Task: estimate the GGA-PBEsol result for SnTe2 (Pa-3) (-1.5% biaxial strain in the (111) plane) (remark: doubtful).
Answer: density of states within about 0.4 eV of the Fermi level 0.550 states/eV per atom

Q: What does OFR2 give for Zr2CrWTa4C8 (P-1) (-1.5% biaxial strain parallel to (001))?
A: The density of states within about 0.4 eV of the Fermi level is 0.315 states/eV per atom, the spin polarisation near the Fermi level is -2.50 % and the largest spin moment on one atom is 2.230 μB.